Cu2SiO3 (Cmc21), (110) surface, 14.0 Å film | DFT-HSE06 | electron affinity 4.30 eV
Ta$_2$AlC (#63) | DFT-r2SCAN | volume 14.3 Å³/atom